Simulation summary

SiTeS [P21/c] by optB86b-vdW -> calculated bandgap energy 1.71 eV
CaZn₂Ga₂P₄ [No. 166] by G0W0 with spin-orbit coupling -> calculated bandgap energy 0.95 eV